| compound | functional | remark | result |
|---|---|---|---|
| monoclinic YTaO4 (001) covered by tetragonal Ba3SiO5 (110) | r2SCAN+rVV10 | - | ideal work of separation (W_sep) 1.77 J/m²; shortest interfacial contact distance 2.14 Å; dipole-induced potential shift at the interface -2.39 eV |
| cubic UN2 (110) covered by monoclinic Cu2SiS3 (010) | r2SCAN+rVV10 | - | ideal work of separation (W_sep) 2.10 J/m²; shortest interfacial contact distance 1.74 Å; dipole-induced potential shift at the interface 1.92 eV |
| C2/m AlNbO4(110) on F-43m GaSb(110) | r2SCAN+rVV10 | - | ideal work of separation (W_sep) 0.66 J/m²; shortest interfacial contact distance 1.95 Å; dipole-induced potential shift at the interface -0.13 eV |
| orthorhombic Ba2ZnBi2 (011) covered by monoclinic ZrSe3 (001) | r2SCAN+rVV10 | - | ideal work of separation (W_sep) 1.01 J/m²; shortest interfacial contact distance 2.58 Å; dipole-induced potential shift at the interface 1.19 eV |
| Cu3Au (111) bonded to ZrO2 (101) (tetragonal zirconia type) | r2SCAN+rVV10 | this method failed a lab check: a work of adhesion's change between two substrates | separation work 0.83 J/m²; work of adhesion (lesser of the work of separation and twice the metal surface energy) 0.83 J/m²; equilibrium contact angle 119 ° |
| Pm-3m AuZn(110) on P-4m2 InGaP2(112) [zincblende (110)] | r2SCAN+rVV10 | this method failed a lab check: work of separation | ideal work of separation (W_sep) 1.49 J/m² |
| Fm-3m Cs2PtCl6(111) on Fm-3m SnF3(111) | r2SCAN+rVV10 | - | ideal work of separation (W_sep) 0.21 J/m²; shortest interfacial contact distance 2.92 Å; dipole-induced potential shift at the interface -0.69 eV |
| hexagonal InN (11-20) covered by monoclinic Li3TaO4 (001) | r2SCAN+rVV10 | - | ideal work of separation (W_sep) 1.32 J/m²; shortest interfacial contact distance 2.04 Å; dipole-induced potential shift at the interface -0.12 eV |
| trigonal Ba3MgNb2O9 (0001) covered by hexagonal BaAg5 (0001) | r2SCAN+rVV10 | this method failed a lab check: work of separation | ideal work of separation (W_sep) 1.34 J/m² |
| Cmcm Ca3VN3(010) on P-3m1 HfS2(0001) | r2SCAN+rVV10 | - | ideal work of separation (W_sep) 0.96 J/m²; shortest interfacial contact distance 2.99 Å; dipole-induced potential shift at the interface -3.21 eV |
| orthorhombic ZrSi (010) covered by cubic Nb3Au (100) | r2SCAN+rVV10 | - | ideal work of separation (W_sep) 4.04 J/m²; shortest interfacial contact distance 2.48 Å; contact potential difference Φ(Nb3Au) − Φ(ZrSi) -0.05 eV |
| cubic Mg2Ge (110) covered by cubic NbIr3 (110) | r2SCAN+rVV10 | this method failed a lab check: work of separation | ideal work of separation (W_sep) 3.62 J/m² |